| Compound | System | Theory | Remark | Transition level above valence band of Si (0/-1) [eV] | Transition level above valence band of Si (-1/-2) [eV] |
|---|---|---|---|---|---|
| interstitial O near the interface of SiO2 on Si(001) under 1.5% biaxial compression | 0.1 Å into the Si from interface 1, bonded to 2 Si at charge 0, bonded to 2 Si at charge -2 | r2SCAN | one site in one model; one charge is only metastable; its rebonding leaves an atom further out short of a bond; the same calculation in HSE06 missed its lab check | 3.24 | 0.67 |